formula & system & functional & remark & result \\
\hline
α-cristobalite SiO$_{2}$(101) with 4.9 single Si-OH groups per nm² & reaction O-Hf(NEt2)3* + H2O + H2O → O-Hf(NEt2)2(OH)* + HNEt2 + H2O (co-reactant's ligand exchange; following O-H* + Hf(NEt2)4 → O-Hf(NEt2)3* + HNEt2; the grafted Hf is bonded to one O and one OH of the surface), cell cross-section 1.63 nm² parallel to the surface & rev-vdW-DF2//r2SCAN+rVV10 & r2SCAN+rVV10 missed its lab check on barriers; a barrierless path may exist; a higher saddle may lie on the way; a lower path may exist & E$_{a}$ from the adsorbed state 0.47 eV; energy of the transition state above the separated reactants -0.63 eV \\
(110)-oriented silicon in which every top surface atom carries one H atom & etch step H2O2(g) → H2O (near the surface, with no covalent bond to it) + O (on the site's own Si and its neighbour Si), with the surface's Si-Si parted (the first reaction of H2O2 near the Si-Si back bond of (*Si)(*SiH)2Si(OH)), computational cell spanning 1.25 nm² in the surface plane & rev-vdW-DF2//r2SCAN+rVV10 & r2SCAN+rVV10 missed its lab check on barriers; another bond may react more easily & E$_{a}$ (from the adsorbed state) 0.56 eV; ΔE$_{TS}$ vs. isolated reactants 0.18 eV; E$_{a}$ (reverse) 5.11 eV \\
amorphous Si$_{3}$N$_{4}$ with 4.3×10¹⁴ cm⁻² NH$_{2}$ and 4.3×10¹⁴ cm⁻² NH & reaction [C5H7O2]* + Mo(NtBu)2(NMe2)2 → NMe2* + [C5H7O2]Mo(NtBu)2(NMe2) (Mo(NtBu)2(NMe2)2 = bis(tert-butylimido)bis(dimethylamido)molybdenum) at a full inhibitor layer of acetylacetone (enol) (bound by Hacac + NH2* → C5H7O2* + NH3; 3.4 per nm²), cell footprint 1.16 nm² & optB88-vdW//r2SCAN+rVV10 & not checked against measurements; crowded by its periodic images; from a constrained structure, not a true saddle; its edge-sharing tetrahedra may be unusually reactive; one patch of a glass that a learned potential made; the slab has a lower form & activation barrier relative to the adsorbed state 5.66 eV \\
Ge(001)-(2×1):Cl & reaction P(SiH3)3(g) + Cl* → P(SiH3)2* + SiH3Cl(g) (exchange with a surface group; the two bonds swap partners) at a surface Ge atom, cell cross-section 2.56 nm² parallel to the surface & ωB97M-V//r2SCAN+rVV10 & not checked against measurements & E$_{a}$ from the adsorbed state 0.61 eV; energy of the transition state above the separated reactants 0.10 eV; ΔE‡_rev (adsorbed products) 0.94 eV; overall reaction barrier, maximum energy rise from any state to a subsequent state, including product desorption 0.61 eV \\
clean Mo(110) & reaction Hf(NMe2)4 → C8H23HfN4* + H* (by C-H scission; Hf(NMe2)4 = tetrakis(dimethylamido)hafnium), cell footprint 1.12 nm² & rev-vdW-DF2//r2SCAN+rVV10 & r2SCAN+rVV10 missed its lab check on barriers & activation barrier relative to the adsorbed state 0.42 eV; saddle-point energy relative to the isolated reactants -2.82 eV \\
bare monoclinic HfO$_{2}$($\bar{1}$11) & reaction Hf(NEtMe)4 → Hf(NEtMe)3* + NEtMe* (dissociative adsorption), cell cross-section 1.31 nm² parallel to the surface & r2SCAN+rVV10 & this method missed its lab check on barriers; a higher saddle may lie on the way; a lower path may exist; a more strongly bound state lies off this path; crowded by its periodic images; the saddle covers only a later part of the step & E$_{a}$ from the adsorbed state 0.68 eV; overall energy barrier (largest rise from any state to a later one) 0.68 eV \\
(2×1)-reconstructed Si$_{0.5}$Ge$_{0.5}$(100) with each dimer atom capped by one H & reaction Ge-H* + HfCl4 → Ge-HfCl3* + HCl, cell footprint 1.22 nm² & optB88-vdW//r2SCAN+rVV10 & r2SCAN+rVV10 missed its lab check on barriers; one random arrangement of the alloy & activation barrier relative to the adsorbed state 1.43 eV; saddle-point energy relative to the isolated reactants 0.83 eV \\
amorphous Si2N2O with 1.7 NH2, 3.4 OH and 3.4 NH per nm² & reaction NH2* + aniline → NHPh* + NH3 (surface group's replacement), calculated in a cell of 1.18 square nanometers & rev-vdW-DF2//r2SCAN+rVV10 & not checked against measurements; a higher saddle may lie on the way; its edge-sharing tetrahedra may be unusually reactive; one patch of a glass that a learned potential made & activation energy E$_{a}$ measured from the adsorbed state 1.54 eV; ΔE$_{TS}$ (vs. separated reactants) 0.75 eV; ΔE‡_rev (adsorbed products → TS) 1.34 eV; effective barrier with desorption included (largest climb from any state to a later one along the reaction path) 1.54 eV \\
hydroxylated α-Al2O3(0001), with 15.3 bridging OH per nm² & reaction O-AlMe(OiPr)* → O-AlMe(OH)* + MeCH=CH2 (alkene elimination; following O-H* + AlMe2(OiPr) → O-AlMe(OiPr)* + CH4; the grafted Al is bonded to one O and one OH of the surface), 1.37 nm² cell & ωB97M-V//r2SCAN+rVV10 & not checked against measurements & activation energy 2.20 eV; ΔE‡_rev (adsorbed products) 1.82 eV \\
F-covered Ru(0001) (1.0 F atoms per nm² on the terrace) & etch step *RuO + *F → RuOF(g) (the Ru is an adatom, and takes F from the terrace), simulation cell with a 1.01 nm² cross-section parallel to the surface & r2SCAN+rVV10 & not checked against measurements; a higher saddle may lie on the way; the saddle may be that of another motion & activation energy 0.41 eV \\
hydrogen-terminated 4H-SiC(0001) surface with one H bonded to each topmost Si & reaction Mo(CO)6 → Mo(CO)5* + CO, cell footprint 0.98 nm² & r2SCAN+rVV10 & this method missed its lab check on barriers; on the hexagonally stacked one of this polytype's two terraces; the saddle may be that of another motion & activation barrier relative to the adsorbed state 1.59 eV; saddle-point energy relative to the isolated reactants 1.30 eV \\
bare Cu(111) & reaction CoCp2 → Co(C5H5)* + C5H5* (CoCp2 = bis(cyclopentadienyl)cobalt), 0.88 nm² cell & optB88-vdW//r2SCAN+rVV10 & r2SCAN+rVV10 missed its lab check on barriers; a higher saddle may lie on the way; an unconfirmed saddle & activation barrier relative to the adsorbed state 1.76 eV; saddle-point energy relative to the isolated reactants 0.62 eV \\